Simulation summary

Task: estimate the r2SCAN result for AgAlTeSe in I212121.
Answer: density ρ 5.136 g cm⁻³, mean NN distance 2.539 Å, lattice parameter along the a axis 6.112 Å, b-axis length 6.311 Å, lattice parameter c 11.45 Å and average distance from Te to its 4 nearest neighbors 2.693 Å

Q: What does r2SCAN give for K2NiCl4 in P4/mmm?
A: The density ρ is 2.331 g cm⁻³, the mean NN distance is 2.484 Å, the lattice parameter along the a axis is 6.951 Å, the lattice parameter c is 4.108 Å and the average distance from the Ni site to its 4 nearest neighbors is 2.192 Å.

Q: What does PBEsol give for cubic HfZn3 in Pm-3m?
A: The density ρ is 9.947 g cm⁻³, the mean NN distance is 2.807 Å, the lattice parameter along the a axis is 3.969 Å and the average distance from the Hf site to its 12 nearest neighbors is 2.807 Å.

Q: What does r2SCAN give for trigonal YAgS2 in P-3m1?
A: The density ρ is 5.021 g cm⁻³, the mean NN distance is 2.765 Å, the lattice parameter along the a axis is 3.913 Å, the lattice parameter c is 6.506 Å and the average distance from the S site to its 6 nearest neighbors is 2.784 Å.